We ran rev-vdW-DF2 on the reaction SiHI* → SiH* + I* on Si-terminated Mo5Si3(110) and found that its breaking Si-I bond distance at the TS is 2.76 angstrom, its magnitude of the TS imaginary frequency with the slab atoms held fixed is 46 cm⁻¹, its q_Bader(ads) at the TS is -0.26 e and its ΔZPE‡ (forward) is -0.02 eV.
When SiH2I2* dissociation to SiH2I* + I* on the (111) face of Si-terminated CoSi2 carrying 3.6 CO per nm² (surface cell area 1.12 nm²) is calculated with rev-vdW-DF2, the breaking Si-I bond distance at the TS is 2.63 angstrom, the magnitude of the TS imaginary frequency with the slab atoms held fixed is 93 cm⁻¹, the q_Bader(ads) at the TS is -0.06 e and the ΔZPE‡ (forward) is -0.04 eV.